{"formula": "Mg₆Zn₂S₃O₂SeTe₂", "sg": "#25", "xc": "HSE06", "theoretical energy gap [eV]": 0.62}
{"formula": "(110)-oriented Mo₄BSi surface", "sg": "#124", "case": "thickness t = 8.1 Å", "xc": "HSE06", "theoretical energy gap [eV]": 0.00}
{"formula": "(100)-oriented Ag₂InBS₄ surface", "sg": "#82", "case": "thickness t = 11.1 Å", "xc": "HISS", "theoretical energy gap [eV]": 2.70}
{"formula": "RhAsTe", "sg": "#14", "xc": "r2SCAN", "theoretical energy gap [eV]": 0.00}